- tetragonal O8Ti3Zr (P-4m2): TPSS electron effective mass m* 0.87 m_e
- tetragonal Fe2Ni9Pt (P4/mmm): MACE-MPA-0 (machine-learned potential) E_form -0.08 eV/atom